First-principles data

Within r2SCAN meta-GGA, an extra C atom in amorphous Ti42C17N41 (in one cell, at the most stable site, with nearby atoms C 1.41, C 1.45, Ti 2.05, Ti 2.57 Å away) (remark: a most stable site has a host atom moved to another place, and a lower one may have been missed; a learned potential made the glass) is found to have a lowest of the three local vibrational mode (LVM) frequencies of C in the frozen host of 348 1/cm, a middle of the three C normal-mode frequencies in a rigid host of 670 1/cm and a vibrational frequency ν_max of C (highest of 3 modes, fixed host) of 1038 1/cm.
Within rev-vdW-DF2, the C/Mo(111) penetration TS (θ_C = 1.9 atoms/nm², between the lowest surface minimum and the lowest subsurface minimum at depth ≤ 2.15 Å) is found to have a ν_⊥(C) (lower of two modes perpendicular to the path, fixed host) of 587 1/cm and an upper transverse-mode frequency of carbon in the rigid-lattice approximation of 705 1/cm.